When the beryllium–oxygen neutral-atom pair in isolation (head-on impact, CM-frame energies, lowest electronic state obtained) is calculated with scalar-relativistic PBE0 (remark: not checked against measurements), the distance of closest approach (at 1000 eV) is 0.180 Å and the distance of closest approach (at 3000 eV) is 0.0912 Å.
When an H atom (neighbours Zn at 1.79 Å (which has 4 O), Ga at 1.95 Å (5 O); nearest O at 2.37 and 2.49 Å) at interstitial H (charge 0; as H on metal; nearest metals Zn at 1.8 Å, Ga at 1.9 Å, Ga at 2.8 Å, Ga at 2.8 Å and Zn at 3.1 Å) in a-In–Ga–Zn–O with cation ratio In:Ga:Zn = 1:3:2 is calculated with LAK on r²SCAN geometries (remark: a learned potential made the glass; this form is never the stable one in HSE06), the isotropic ¹H hyperfine coupling is 721 MHz, the principal ¹H hyperfine value (smallest in size) is 719 MHz, the principal ¹H hyperfine value (middle in size) is 720 MHz and the principal ¹H hyperfine value (largest in size) is 725 MHz.
We ran PBEsol on the band of the O-H stretch of weakly hydrogen-bonded OH bonded to Si (the higher in wavenumber of 2 such; 4 modes per cell) at the reacting site after the step O-H* + MoOCl4 → O-MoOCl3* + HCl on low-cristobalite SiO₂(101) (single-silanol coverage: 4.9 nm⁻²) (1.6 nm² supercell) (remark: not checked against measurements; the product may have lower forms; rough, from few k-points) and found that its infrared intensity (per cell, summed over both in-plane directions) is 1200 km/mol.
When decomposition of adsorbed RhCl(CO)₂ to adsorbed RhCl(CO) and adsorbed CO on Rh(111) with 23.8 preadsorbed B atoms per nm² (1.01 nm² surface supercell) is calculated with optB88-vdW//rev-vdW-DF2 (remark: the same calculation in rev-vdW-DF2 missed its lab check on clean surfaces' barriers; the surface itself rearranges; an adsorbed state may be short-lived; it may split as it lands; the layer has a lower arrangement that the search missed; the barrier may be too high, as the path starts above the reactants' lowest state; the layer rearranges into a lower form than its reference), the activation barrier from the adsorbed reactant is 0.64 eV.